- AlInNAs (P3m1): PBE+D3(BJ) (remark: doubtful: it includes the strain energy of another functional's geometry) energy of mixing from Al2NAs and In2NAs in the P3m1 structure -70.48 meV/atom